DFT results

Zr2AuAl2 in P4/mbm / r²SCAN+rVV10 / density of states within about 0.2 eV of the Fermi energy: 0.314 states/eV per atom
KNiF2Cl2 in P4/mmm, no. 123 / r²SCAN+rVV10 / density of states within about 0.2 eV of the Fermi energy: 0.210 states/eV per atom
NbPt2Al3 in P4/mmm, no. 123 / DFT-LDA / density of states within about 0.2 eV of the Fermi energy: 0.425 states/eV per atom
Y2AsSe in Pmmn, no. 59 / DFT-LDA / density of states within about 0.2 eV of the Fermi energy: 0.279 states/eV per atom